| crystal | system | functional | Nb–O distance (5th to 6th nearest O atoms) [Å] | k_stretch(Nb–O) for the 5th–6th nearest O [eV/Å²] |
|---|---|---|---|---|
| monoclinic gallium oxide | Nb-for-Ga substitution, on the octahedral Ga site, q = +1, 1 unpaired e⁻ | DFT (PBEsol) | 2.14 | 4.2 |